At the r2SCAN level, NaC9H7O7 (P-1) (-1.5% uniaxial deformation along [001], cell otherwise fixed) shows a lowest optical phonon at the zone centre (negative if imaginary) of 55.15 cm⁻¹, a mean electronic relative permittivity of 2.638 and a long-wavelength refractive index (mean over directions) of 1.624. At the PET-OMat-S (machine-learned potential) level, CdBi2O6 (P-31m) shows a lowest optical phonon at the zone centre (negative if imaginary) of 67.03 cm⁻¹.